DFT results

crystal  space group  functional  V/N [Å3/atom]
zinc metagermanate (ZnGeO3)  Cm  GGA-PBE  11.5
TiSiN2O  Cc  SevenNet-0 (machine-learned potential)  14.5
ordered Sc0.5Al0.5N  C2/m  GGA-PBEsol  11.5
ordered Cd0.8Hg0.2Se  I-4m2  rSCAN  29.0